Calculated properties

barium indium antimonide BaIn₂Sb (P4mm), neutral Sb-site vacancy (V_Sb), 32-atom simulation cell, with respect to the elemental phases
functional: r2SCAN+SOC
remark: doubtful: it includes the strain energy of another functional's geometry
formation energy E_f: 1.90 eV